DFT results

Calculations on monoclinic Y4SbTe2Se (space group P2/m) with r2SCAN+rVV10 yield a formation energy of -1.66 eV/atom. With r2SCAN+rVV10, we obtain for monoclinic KNaBeBr4 (space group P21/m) a formation energy of -1.59 eV/atom. Calculations on monoclinic ScUBr6 (space group C2/m) with r2SCAN+rVV10 yield a formation energy of -1.78 eV/atom. With r2SCAN+U, we obtain for Ba2Co(SeO3)2Cl2 (space group Pnnm) a formation energy of -1.96 eV/atom. With DFT-r2SCAN, we obtain for hexagonal Ti2AlB6 (space group P6/mmm) a formation energy of -0.73 eV/atom. Calculations on tetragonal Nb4VRu (space group P4/mmm) with DFT-r2SCAN yield a formation energy of -0.13 eV/atom. Calculations on Zr3Ni2CuAl3 (space group P-62m) with DFT-r2SCAN yield a formation energy of -0.59 eV/atom. With DFT-r2SCAN, we obtain for tetragonal Y5Rh4Si10 (space group P4/mbm) a formation energy of -0.91 eV/atom. Calculations on tetragonal Y2ScIn (space group P4/mmm) with DFT-r2SCAN yield a formation energy of -0.33 eV/atom. With DFT-r2SCAN, we obtain for cubic AgZr4S8 (space group F-43m) a formation energy of -1.64 eV/atom. With r2SCAN+rVV10, we obtain for monoclinic Tl4CrSe4 (space group C2/m) a formation energy of -0.50 eV/atom. With DFT-r2SCAN, we obtain for orthorhombic AcMg2TaN4 (space group Pmn21) a formation energy of -1.31 eV/atom. Calculations on Ba3Zn2Sb4 (space group C2/m) with r2SCAN+rVV10 yield a formation energy of -0.84 eV/atom. Calculations on FeRu4Ir4 (space group I4/mmm) with DFT-r2SCAN yield a formation energy of 0.00 eV/atom. With DFT-r2SCAN, we obtain for tetragonal Sc2VPd9 (space group P4/mmm) a formation energy of -0.68 eV/atom. Calculations on C11H16Cl3N5Pd (space group P-1) with r2SCAN+rVV10 yield a formation energy of -0.21 eV/atom.